Relaxed structures from a DFT study of the Te vacancy at the Cd core of the 30° Shockley partial in CdTe (F-43m)

They can include metastable forms and reference structures, such as a clean host or a free molecule. Learned potentials proposed many of the starting structures, and made any amorphous part.

The defect in the dipole's cell (Cd288Te287), relaxed in r2SCAN:
575
Lattice="24.8616 -22.7179 1.0841 23.4425 22.7179 -1.3517 0 0 18.5481" pbc="T T T"
Cd 33.183 11.866 -0.673
Te 30.522 10.884 -0.559
Cd 17.074 11.771 -0.566
Te 17.105 14.645 -0.565
Te 27.893 7.091 -0.466
Cd 22.488 8.004 -0.456
Cd 30.553 8.056 -0.546
Te 22.475 10.852 -0.494
Cd 25.154 11.804 -0.494
Te 25.167 14.645 -0.464
Cd 19.803 15.568 -0.482
Cd 27.848 15.613 -0.507
Cd 27.974 4.257 -0.379
Te 19.847 18.427 -0.402
Te 27.888 18.448 -0.416
Cd 22.556 19.379 -0.374
Cd 17.447 0.381 -0.058
Cd 25.539 0.477 -0.148
Te 20.36 -4.235 0.125
Cd 23.02 -3.297 0.055
Cd 31.11 -3.326 0.085
Te 36.578 -4.205 0.168
Te 17.765 -8.019 0.346
Cd 36.582 -7.084 0.309
Cd 15.041 -3.237 0.343
Cd 12.414 -7.068 0.615
Cd 39.249 -3.385 0.604
Te 9.738 -8.037 0.73
Te 12.396 -4.272 0.691
Cd 7.131 -3.281 0.851
Te 39.569 -0.496 0.893
Te 47.548 -0.491 0.857
Cd 44.905 0.482 0.924
Te 7.219 -0.448 0.969
Cd 4.584 0.502 1.095
Te 4.861 3.335 1.334
Cd 7.587 4.255 1.342
Cd 39.927 4.416 1.358
Te 7.647 7.109 1.442
Te 39.921 7.214 1.42
Cd 37.179 0.772 1.477
Te 13.114 3.184 1.618
Te 37.242 3.52 1.604
Cd 10.366 7.98 1.551
Cd 34.554 8.098 1.582
Te 34.537 10.915 1.628
Cd 13.059 11.79 1.633
Te 15.759 7.042 1.728
Cd 15.775 4.172 1.782
Cd 31.971 4.271 1.807
Te 31.912 7.098 1.764
Cd 18.437 7.985 1.812
Te 18.434 10.849 1.76
Te 26.504 10.869 1.823
Cd 21.118 11.784 1.819
Cd 29.177 11.832 1.764
Te 21.14 14.638 1.838
Te 29.178 14.663 1.804
Te 21.271 3.309 1.929
Te 29.332 3.298 1.946
Te 23.861 7.086 1.868
Cd 26.533 8.031 1.85
Cd 23.829 15.587 1.855
Te 23.872 18.432 1.941
Cd 26.565 19.404 1.907
Cd 13.592 0.312 1.991
Cd 23.938 4.245 1.96
Cd 29.569 0.474 2.137
Te 26.909 -0.476 2.175
Te 34.851 -0.509 2.164
Cd 21.517 0.48 2.168
Te 18.877 -0.475 2.255
Te 32.495 -4.26 2.427
Te 24.388 -4.241 2.378
Cd 27.056 -3.309 2.364
Te 21.695 -19.41 2.522
Cd 24.388 -18.436 2.45
Te 24.467 -15.601 2.535
Cd 27.157 -14.651 2.505
Te 27.174 -11.809 2.525
Cd 29.861 -10.879 2.538
Te 21.785 -8.011 2.542
Te 29.848 -8.031 2.49
Cd 24.457 -7.074 2.481
Cd 32.533 -7.116 2.543
Cd 35.186 -3.356 2.474
Cd 19.008 -3.298 2.45
Cd 19.169 -14.592 2.635
Te 35.238 -11.866 2.616
Cd 21.823 -10.837 2.571
Te 37.932 -8.049 2.641
Te 16.37 -4.275 2.627
Te 19.145 -11.778 2.671
Cd 16.418 -7.084 2.674
Cd 40.62 -7.14 2.839
Cd 13.762 -10.836 2.857
Te 13.75 -8.029 2.918
Te 40.671 -4.266 2.899
Cd 43.389 -3.352 3.014
Cd 11.119 -3.273 3.037
Cd 8.411 -7.077 3.056
Te 8.434 -4.258 3.15
Te 43.559 -0.504 3.235
Te 11.18 -0.469 3.331
Cd 8.566 0.532 3.272
Cd 40.941 0.52 3.274
Te 3.234 -0.471 3.402
Cd 0.586 0.485 3.461
Te 41.169 3.323 3.635
Te 8.938 3.344 3.668
Cd 38.582 8.136 3.758
Cd 11.711 4.177 3.866
Cd 35.844 4.423 3.934
Te 11.694 7.047 3.894
Te 35.901 7.217 3.921
Cd 14.392 7.953 4.043
Te 14.399 10.832 3.964
Cd 33.187 11.861 3.954
Te 17.213 3.288 4.143
Te 19.817 7.075 4.141
Cd 30.556 8.051 4.085
Te 22.475 10.859 4.141
Te 30.524 10.879 4.074
Cd 17.079 11.773 4.076
Cd 25.155 11.807 4.143
Te 17.107 14.64 4.073
Cd 27.848 15.615 4.129
Te 33.282 3.32 4.172
Cd 19.885 4.225 4.238
Te 27.895 7.088 4.168
Cd 22.494 8.012 4.184
Te 25.165 14.649 4.17
Cd 19.802 15.565 4.16
Te 19.854 18.419 4.247
Te 27.882 18.45 4.215
Te 25.316 3.304 4.288
Cd 27.972 4.255 4.256
Cd 22.555 19.379 4.269
Te 14.902 -0.496 4.5
Te 22.886 -0.469 4.495
Te 30.878 -0.504 4.498
Cd 25.54 0.475 4.48
Cd 33.49 0.516 4.47
Cd 17.527 0.476 4.579
Cd 28.395 -18.443 4.741
Te 28.42 -4.258 4.695
Cd 23.026 -3.299 4.692
Cd 31.098 -3.342 4.726
Te 25.691 -19.4 4.765
Te 28.482 -15.599 4.821
Cd 31.184 -14.673 4.849
Cd 25.829 -10.865 4.842
Te 25.804 -8.026 4.803
Cd 28.482 -7.1 4.801
Te 20.37 -4.248 4.768
Te 36.611 -4.214 4.828
Cd 20.412 -18.424 4.854
Te 20.464 -15.598 4.939
Cd 23.147 -14.64 4.858
Te 23.149 -11.807 4.886
Te 31.206 -11.819 4.86
Cd 33.907 -10.92 4.936
Te 33.906 -8.049 4.868
Cd 20.432 -7.071 4.865
Cd 36.585 -7.098 4.948
Cd 15.025 -3.274 4.945
Cd 17.799 -10.844 5.001
Te 17.769 -8.03 4.987
Te 15.119 -11.773 5.161
Cd 39.31 -3.377 5.238
Cd 12.415 -7.078 5.255
Te 9.737 -8.039 5.364
Te 12.392 -4.274 5.35
Cd 7.128 -3.287 5.479
Te 47.547 -0.493 5.508
Te 7.221 -0.451 5.593
Te 39.591 -0.505 5.61
Cd 44.903 0.479 5.578
Cd 4.58 0.499 5.733
Cd 12.49 0.305 5.83
Te 4.864 3.332 5.971
Cd 7.596 4.246 5.999
Cd 39.935 4.378 5.974
Te 7.65 7.101 6.088
Te 39.926 7.18 6.055
Cd 37.212 0.764 6.191
Te 13.031 3.172 6.184
Te 37.236 3.518 6.246
Cd 10.373 7.957 6.234
Cd 34.538 8.134 6.252
Te 34.533 10.944 6.275
Cd 13.055 11.785 6.271
Cd 15.743 4.075 6.438
Te 15.735 6.975 6.369
Te 31.903 7.116 6.412
Cd 18.407 7.945 6.449
Te 18.432 10.812 6.389
Cd 29.179 11.824 6.4
Te 29.175 14.655 6.438
Cd 31.938 4.294 6.488
Te 23.868 7.083 6.504
Cd 26.54 8.027 6.49
Te 26.505 10.864 6.457
Cd 21.11 11.772 6.458
Te 21.141 14.628 6.477
Cd 23.828 15.585 6.493
Cd 26.57 19.403 6.545
Te 21.283 3.308 6.573
Te 29.312 3.295 6.593
Cd 23.95 4.241 6.602
Te 23.877 18.43 6.582
Te 26.875 -0.484 6.823
Te 34.853 -0.495 6.825
Cd 21.536 0.477 6.808
Cd 29.523 0.47 6.804
Te 18.894 -0.467 6.889
Te 24.381 -4.248 7.019
Cd 27.05 -3.317 7.004
Cd 24.381 -18.441 7.091
Cd 27.149 -14.653 7.139
Te 29.844 -8.033 7.125
Cd 24.45 -7.081 7.119
Te 32.483 -4.264 7.065
Cd 35.165 -3.358 7.095
Cd 18.994 -3.295 7.071
Te 21.69 -19.413 7.167
Te 24.46 -15.605 7.17
Te 27.168 -11.811 7.16
Cd 29.856 -10.882 7.172
Cd 21.818 -10.846 7.209
Te 21.779 -8.02 7.184
Cd 32.531 -7.123 7.172
Cd 19.169 -14.611 7.27
Te 35.238 -11.883 7.266
Te 19.143 -11.794 7.31
Te 37.933 -8.057 7.282
Cd 16.419 -7.068 7.303
Te 16.358 -4.263 7.258
Cd 13.77 -10.838 7.492
Cd 40.622 -7.147 7.475
Te 13.755 -8.029 7.556
Te 40.676 -4.276 7.561
Cd 8.407 -7.085 7.694
Cd 43.392 -3.361 7.657
Cd 11.076 -3.214 7.665
Te 8.419 -4.267 7.785
Te 43.56 -0.514 7.896
Cd 8.63 0.426 7.903
Te 3.226 -0.471 8.042
Cd 40.943 0.5 7.994
Cd 0.57 0.479 8.117
Te 11.222 -0.483 8.156
Te 8.921 3.28 8.313
Te 41.161 3.313 8.281
Cd 38.589 8.121 8.389
Cd 11.696 4.03 8.523
Te 11.702 6.948 8.546
Cd 35.846 4.423 8.582
Te 35.902 7.217 8.563
Te 14.392 10.815 8.599
Cd 33.182 11.864 8.609
Cd 14.372 7.937 8.667
Cd 30.554 8.053 8.743
Te 30.521 10.881 8.718
Cd 17.082 11.731 8.703
Te 17.127 14.597 8.685
Te 17.201 3.237 8.787
Te 33.281 3.323 8.82
Te 19.811 7.064 8.776
Te 27.895 7.086 8.813
Cd 22.489 8.001 8.814
Te 22.475 10.85 8.775
Cd 25.154 11.802 8.776
Te 25.167 14.644 8.805
Cd 19.809 15.564 8.8
Cd 27.849 15.611 8.763
Te 25.32 3.302 8.936
Cd 19.856 4.21 8.867
Cd 27.976 4.252 8.918
Te 19.857 18.421 8.896
Te 27.888 18.445 8.851
Cd 22.559 19.384 8.906
Te 14.861 -0.546 8.961
Te 22.891 -0.467 9.146
Te 30.87 -0.507 9.141
Cd 33.476 0.521 9.144
Cd 17.449 0.38 9.214
Cd 25.55 0.473 9.151
Te 28.417 -4.26 9.333
Cd 23.019 -3.299 9.332
Te 25.686 -19.404 9.406
Cd 28.39 -18.446 9.374
Te 25.801 -8.03 9.44
Cd 28.478 -7.102 9.437
Te 20.36 -4.239 9.4
Te 36.604 -4.217 9.446
Cd 31.094 -3.345 9.374
Cd 20.404 -18.435 9.5
Te 28.474 -15.601 9.455
Cd 31.172 -14.669 9.482
Cd 23.143 -14.645 9.495
Te 23.148 -11.812 9.523
Te 31.201 -11.816 9.495
Cd 25.827 -10.868 9.48
Te 33.903 -8.039 9.504
Cd 20.428 -7.063 9.503
Te 20.462 -15.607 9.58
Cd 33.898 -10.906 9.566
Cd 17.798 -10.841 9.633
Te 17.765 -8.025 9.62
Cd 36.588 -7.105 9.585
Cd 15.041 -3.237 9.616
Te 15.122 -11.784 9.795
Cd 12.411 -7.065 9.887
Cd 39.281 -3.341 9.859
Te 9.737 -8.038 10.005
Te 12.395 -4.271 9.963
Cd 7.131 -3.284 10.12
Te 7.217 -0.45 10.24
Te 47.508 -0.487 10.165
Cd 44.848 0.477 10.256
Te 39.616 -0.506 10.377
Cd 4.582 0.499 10.363
Te 4.86 3.333 10.604
Cd 7.586 4.253 10.613
Cd 39.931 4.363 10.615
Te 7.645 7.107 10.716
Te 39.924 7.172 10.694
Cd 37.203 0.741 10.849
Cd 10.365 7.974 10.824
Te 13.114 3.183 10.891
Te 37.239 3.499 10.877
Cd 34.55 8.111 10.912
Te 34.535 10.926 10.917
Cd 13.057 11.781 10.908
Te 15.758 7.039 11.003
Te 18.437 10.838 11.041
Cd 29.175 11.833 11.04
Cd 15.775 4.17 11.054
Te 23.86 7.085 11.141
Te 31.911 7.104 11.058
Cd 18.438 7.976 11.088
Cd 26.531 8.03 11.127
Te 26.503 10.868 11.095
Cd 21.121 11.773 11.092
Te 21.15 14.627 11.113
Te 29.178 14.663 11.076
Cd 23.837 15.583 11.128
Te 21.271 3.31 11.205
Te 29.336 3.293 11.244
Cd 23.938 4.244 11.239
Cd 31.972 4.279 11.169
Te 23.887 18.427 11.212
Cd 26.578 19.403 11.179
Cd 13.593 0.312 11.263
Cd 21.517 0.481 11.444
Te 18.877 -0.475 11.528
Te 26.929 -0.471 11.477
Te 34.837 -0.49 11.481
Cd 29.597 0.47 11.497
Cd 27.058 -3.307 11.646
Cd 24.376 -18.443 11.73
Te 32.478 -4.265 11.709
Te 24.39 -4.241 11.654
Cd 19.008 -3.298 11.724
Cd 35.156 -3.342 11.696
Te 21.682 -19.416 11.82
Te 24.46 -15.606 11.808
Cd 27.149 -14.655 11.777
Te 27.167 -11.812 11.798
Cd 29.855 -10.884 11.811
Cd 21.82 -10.842 11.844
Te 21.785 -8.015 11.817
Te 29.838 -8.035 11.763
Cd 24.457 -7.075 11.758
Cd 32.522 -7.122 11.809
Cd 19.161 -14.605 11.9
Te 35.235 -11.872 11.89
Te 19.143 -11.789 11.943
Te 37.929 -8.056 11.926
Cd 16.418 -7.083 11.945
Te 16.37 -4.274 11.9
Cd 13.764 -10.835 12.116
Cd 40.647 -7.223 12.079
Te 40.729 -4.341 12.111
Te 13.75 -8.027 12.186
Cd 8.411 -7.077 12.331
Cd 11.118 -3.272 12.31
Cd 43.429 -3.333 12.314
Te 8.434 -4.257 12.422
Cd 8.569 0.534 12.539
Te 11.181 -0.468 12.602
Te 43.446 -0.486 12.584
Te 3.244 -0.472 12.676
Cd 0.599 0.485 12.731
Cd 40.815 0.516 12.902
Te 8.94 3.345 12.939
Te 41.157 3.363 12.954
Cd 38.572 8.151 13.004
Cd 11.713 4.177 13.139
Te 11.695 7.047 13.168
Te 35.92 7.17 13.21
Te 14.4 10.832 13.24
Cd 33.184 11.87 13.241
Cd 35.918 4.362 13.276
Cd 14.392 7.952 13.317
Te 17.211 3.288 13.417
Te 19.815 7.076 13.421
Te 27.892 7.091 13.446
Cd 30.55 8.059 13.374
Te 22.476 10.856 13.417
Te 30.521 10.887 13.353
Cd 17.082 11.763 13.357
Cd 25.155 11.805 13.416
Te 17.11 14.634 13.355
Te 25.169 14.646 13.444
Cd 19.81 15.545 13.433
Cd 27.851 15.615 13.403
Te 33.335 3.279 13.471
Cd 19.881 4.226 13.513
Cd 27.974 4.258 13.55
Cd 22.493 8.01 13.457
Te 19.884 18.405 13.524
Te 27.889 18.449 13.489
Cd 22.586 19.377 13.543
Te 25.316 3.308 13.567
Te 14.901 -0.495 13.772
Te 22.887 -0.466 13.772
Te 31.018 -0.463 13.813
Cd 25.54 0.479 13.767
Cd 17.525 0.477 13.851
Te 25.7 -19.4 14.037
Cd 28.401 -18.442 14.012
Te 20.373 -4.245 14.041
Te 28.439 -4.24 13.971
Cd 23.029 -3.296 13.968
Cd 31.111 -3.3 14.024
Cd 33.704 0.481 13.987
Cd 20.411 -18.408 14.146
Te 28.48 -15.598 14.093
Cd 31.182 -14.676 14.123
Cd 23.151 -14.631 14.131
Te 31.198 -11.823 14.134
Cd 25.834 -10.855 14.116
Te 33.876 -8.068 14.141
Te 25.814 -8.016 14.078
Cd 20.434 -7.068 14.138
Cd 28.492 -7.083 14.078
Te 36.491 -4.23 14.118
Te 20.466 -15.585 14.214
Te 23.154 -11.799 14.16
Cd 33.899 -10.938 14.211
Cd 36.54 -7.124 14.221
Cd 15.025 -3.274 14.218
Cd 17.8 -10.841 14.268
Te 17.771 -8.026 14.259
Te 15.117 -11.76 14.423
Cd 39.237 -3.976 14.418
Cd 12.416 -7.077 14.524
Te 9.736 -8.032 14.642
Te 12.392 -4.273 14.623
Cd 7.134 -3.286 14.752
Te 47.561 -0.495 14.78
Cd 44.932 0.495 14.823
Te 7.234 -0.45 14.865
Cd 4.597 0.504 15
Cd 12.488 0.306 15.102
Cd 38.873 0.813 15.072
Te 4.872 3.336 15.242
Cd 39.803 4.511 15.2
Cd 7.604 4.25 15.272
Te 39.924 7.279 15.329
Te 7.655 7.105 15.361
Te 13.03 3.173 15.458
Te 37.303 3.254 15.488
Cd 10.378 7.961 15.509
Cd 34.548 8.12 15.521
Te 34.537 10.932 15.548
Cd 13.059 11.798 15.544
Te 15.735 6.977 15.644
Cd 15.742 4.077 15.713
Te 31.909 7.109 15.683
Cd 18.405 7.953 15.729
Te 18.429 10.822 15.678
Te 26.503 10.869 15.733
Cd 21.113 11.766 15.735
Cd 29.176 11.831 15.677
Te 29.175 14.66 15.715
Te 21.277 3.31 15.847
Cd 31.979 4.283 15.76
Te 23.864 7.087 15.78
Cd 26.535 8.032 15.764
Te 21.144 14.622 15.755
Cd 23.832 15.579 15.767
Cd 26.581 19.402 15.821
Te 29.337 3.298 15.866
Cd 23.943 4.246 15.875
Te 23.889 18.424 15.859
Te 26.903 -0.473 16.094
Te 35.382 -0.327 16.132
Cd 21.527 0.479 16.078
Cd 29.561 0.467 16.071
Te 18.888 -0.467 16.162
Te 24.392 -4.237 16.293
Te 32.526 -4.227 16.338
Cd 18.993 -3.295 16.344
Cd 27.062 -3.307 16.279
Te 21.714 -19.402 16.441
Cd 24.403 -18.426 16.36
Te 24.47 -15.592 16.443
Cd 27.159 -14.641 16.413
Te 27.178 -11.798 16.434
Cd 29.865 -10.862 16.447
Te 29.862 -8.012 16.4
Cd 24.461 -7.07 16.394
Cd 35.142 -3.114 16.414
Cd 19.188 -14.582 16.541
Te 35.244 -11.878 16.541
Cd 21.828 -10.829 16.483
Te 21.788 -8.005 16.458
Cd 32.549 -7.086 16.453
Te 16.358 -4.262 16.532
Te 19.15 -11.768 16.583
Te 37.933 -8.038 16.55
Cd 16.419 -7.067 16.576
Cd 13.768 -10.835 16.759
Te 13.755 -8.026 16.827
Cd 40.628 -7.133 16.753
Te 40.658 -4.224 16.803
Cd 43.408 -3.353 16.9
Cd 11.079 -3.214 16.941
Cd 8.406 -7.079 16.972
Te 8.419 -4.262 17.062
Te 43.536 -0.493 17.118
Cd 8.634 0.428 17.181
Te 3.251 -0.472 17.309
Cd 41.037 0.707 17.325
Te 11.225 -0.482 17.431
Cd 0.607 0.491 17.37
Te 41.158 3.485 17.511
Te 8.923 3.284 17.589
Cd 38.56 8.15 17.669
Cd 11.698 4.035 17.799
Cd 35.921 4.332 17.76
Te 11.705 6.954 17.821
Te 35.914 7.147 17.807
Cd 14.375 7.945 17.94
Te 14.394 10.826 17.871
Te 17.199 3.238 18.062
Te 33.33 3.277 18.064
Cd 19.853 4.212 18.142
Te 19.811 7.066 18.052
Te 14.86 -0.546 18.238
Cd 33.613 0.428 18.208
Te 25.316 3.307 18.203
Te 22.884 -0.466 18.412
Te 30.95 -0.49 18.388
Cd 28.405 -18.439 18.646
Te 28.433 -4.249 18.607
Te 25.702 -19.396 18.675
Te 28.481 -15.594 18.729
Te 25.814 -8.017 18.715
Cd 28.492 -7.09 18.713
Cd 20.445 -18.385 18.76
Cd 31.179 -14.663 18.755
Cd 23.166 -14.622 18.77
Te 23.159 -11.792 18.797
Te 31.205 -11.81 18.768
Cd 25.84 -10.854 18.754
Cd 33.901 -10.9 18.84
Te 33.905 -8.035 18.779
Cd 20.428 -7.059 18.777
Te 20.479 -15.566 18.854
Cd 17.797 -10.835 18.909
Te 15.115 -11.76 19.073
